Task: estimate the r2SCAN meta-GGA result for hexagonal Zr3Co2CuAl3 [P-62m].
Answer: largest spin moment within a sphere 1.22 μB, mean spin splitting in the top 1 eV of filled states 0.011 eV, mean spin splitting in the bottom 1 eV of empty states 0.019 eV, largest spin polarisation of a current 0.0 % and best other order less best altermagnet 29 meV per magnetic atom

Q: What does r2SCAN+rVV10 give for monoclinic Co2VTe3 [P21/m]?
A: The largest spin moment within a sphere is 1.42 μB.

Task: estimate the r2SCAN meta-GGA result for monoclinic Ti6CuAl3 [P21/m].
Answer: largest spin moment within a sphere 0.74 μB

Q: What does r2SCAN meta-GGA give for orthorhombic Mn5Rh6Zn [Immm]?
A: The largest spin moment within a sphere is 3.85 μB.

Q: What does r2SCAN meta-GGA give for Zr4MnBi [Pnma]?
A: The largest spin moment within a sphere is 2.94 μB and the best other order less best altermagnet is -95 meV per magnetic atom.

Task: estimate the r2SCAN+rVV10 result for monoclinic Ba6AsSe3S2 [C2/m].
Answer: largest spin moment within a sphere 0.57 μB

Task: estimate the r2SCAN+U result for trigonal La3Al2CrO9 [P-3m1].
Answer: largest spin moment within a sphere 2.34 μB

Q: What does r2SCAN meta-GGA give for monoclinic Li4US4 [C2/m]?
A: The largest spin moment within a sphere is 1.89 μB.

Task: estimate the r2SCAN meta-GGA result for tetragonal CrRhIr [I4mm].
Answer: largest spin moment within a sphere 2.54 μB

Task: estimate the r2SCAN meta-GGA result for tetragonal MoPd6Al [P4/mmm].
Answer: largest spin moment within a sphere 1.00 μB

Task: estimate the r2SCAN+U+rVV10 result for Cs3Cr2I9 [P63/mmc].
Answer: largest spin moment within a sphere 3.17 μB and best other order less best altermagnet -11 meV per magnetic atom

Q: What does r2SCAN meta-GGA give for orthorhombic Fe4ZnAl5 [Pmmm]?
A: The largest spin moment within a sphere is 2.24 μB.

Task: estimate the r2SCAN+rVV10 result for monoclinic VSbSe4 [C2/m].
Answer: largest spin moment within a sphere 1.53 μB

Q: What does r2SCAN meta-GGA give for orthorhombic Ca3O2(AsO4) [Cmc21]?
A: The largest spin moment within a sphere is 0.42 μB and the best other order less best altermagnet is -16 meV per magnetic atom.

Task: estimate the r2SCAN+U result for orthorhombic TlFeMo2O8 [Pnma].
Answer: largest spin moment within a sphere 4.03 μB and best other order less best altermagnet -0.9 meV per magnetic atom

Task: estimate the r2SCAN meta-GGA result for triclinic Y13In2 [P-1].
Answer: largest spin moment within a sphere 0.23 μB